Computed values

Task: estimate the DFT-HSE06 result for a Si dangling bond (backed by three O) near the interface of SiO2 on Si0.75Ge0.25(001) strained to Si (3.6 Å into the amorphous SiO2 from interface 2, total charge 0, reaction: Si• + H2S → Si-SH + H) (remark: one path at one site in one model; not checked against measurements).
Answer: initial-state energy relative to the isolated neutral dangling bond and gas-phase H2S 0.07 eV, transition-state energy, ETS, with the bare neutral dangling bond and H2S in the gas phase as the energy zero 0.26 eV and final-state energy, EFS, with the bare neutral dangling bond and H2S in the gas phase as the energy zero 0.16 eV